First-principles data

DFT (PBEsol) run on Co4NiAl3 in P4mm, +1.12% shear strain between [001] and [100] finished: mean NN distance = 2.385 Å, minimum distance from Ni to its nearest neighbors = 2.359 Å, distance from nickel to the furthest atom in its first coordination sphere = 2.543 Å